First-principles data

We ran rev-vdW-DF2 on CH$_{3}$CNCH$_{2}$* → CH$_{3}$C* + CH$_{2}$N* on the Al/Cu-terminated θ-CuAl$_{2}$(101) surface (remark: not checked against measurements) and found that its ΔE$_{r}$ (each adsorbed species calculated separately) is 0.29 eV.
We ran rev-vdW-DF2 on the step *Ir(acac)3 → *Ir(CH$_{3}$C(O)CHC(CH$_{2}$)O)(acac)2 + *H on the (100) facet of iridium (acac: acetylacetonate) (remark: this method puts whole depositions too far uphill) and found that its ΔE$_{r}$ (each adsorbed species calculated separately) is -1.65 eV.
We ran rev-vdW-DF2 on the reaction Mo(N(CH3)2)* + H* → Mo* + HN(CH3)2* on Mo/Si-terminated tetragonal MoSi2(110) (remark: this method puts whole depositions too far uphill) and found that its ΔE$_{r}$ (each adsorbed species calculated separately) is 0.28 eV.
When the reaction Sr-O + NH3 → Sr-NH2 + H-O of one molecule with one Sr-O bond in amorphous SrTiO3 (at one 2.5 Å bond picked as typical, with the attacked Sr bonded to 8 O, and the leaving O to 1 Ti and 3 Sr at angles of 94°, 106° and 114° to the bond) is calculated with rev-vdW-DF2 on r2SCAN+rVV10 geometries (remark: the same calculation in r2SCAN+rVV10 missed its lab check on reaction energies; a learned potential made the glass; other bonds change too; the search is unsure in glasses with a metal), the reaction energy ΔE referenced to the isolated molecule and the bare glass, negative if favorable is 1.54 eV.